Calculated properties

1. Sr2CaAu in Pnma, (1 1 0) facet, film 9.4 angstroms in thickness: optB86b-vdW work function 2.80 eV
2. La2Ru2Al in Immm, (1 0 0) facet, film 4.0 angstroms in thickness: r2SCAN+SOC work function 2.78 eV
3. Sr3PdSn3Bi2, (10-10) film, about 14 Å thick (on the ordered crystal's own axes): r2SCAN (remark: doubtful) work function 2.93 eV
4. TiTa2Ru5Al2 in P4/mmm, (1 0 1) facet, film 12.1 angstroms in thickness: HSE06 work function 3.92 eV
5. Sc2HfRu3 in P4/mmm, (1 0 1) facet, film 6.0 angstroms in thickness: HSE06 (remark: doubtful) work function 3.56 eV
6. Zr3O in R-3c, (10-10) facet, film 4.8 angstroms in thickness: r2SCAN work function 3.14 eV
7. YCoGa in P-62m, (10-10) facet, film 11.9 angstroms in thickness: PBEsol work function 3.13 eV
8. Sc3RuAg2, (110) thin film, about 9 Å thick, orientation given in the ordered crystal's axes, with copper in place of the outermost silver: r2SCAN work function 3.62 eV
9. AuBiTe in P2_13, (0 0 1) facet, film 13.8 angstroms in thickness: HSE12s work function 4.38 eV
10. Ta5VMo4 in P4/mmm, (110) surface, 9.0 Å film: r2SCAN work function 4.70 eV
11. V2W in P-3m1, (10-10) facet, film 7.3 angstroms in thickness: HSE06 work function 3.87 eV
12. AgSb2Te4 in R-3m, free-standing 2D crystal, layer number N = 1: rVV10 work function 5.02 eV
13. Ba3Ga2Ge2 in Immm, (0 1 0) facet, film 7.5 angstroms in thickness: PBEsol work function 3.18 eV
14. Ni3GeSe4 in I-42m, (100) surface, 10.7 Å film: HISS work function 5.17 eV
15. Y2GeAs, (010) thin film, about 11 Å thick, orientation given in the ordered crystal's axes, with scandium in place of the outermost yttrium: PBEsol work function 4.46 eV
16. PdFeOTe in P4/nmm, (1 0 0) facet, film 7.7 angstroms in thickness: r2SCAN work function 4.75 eV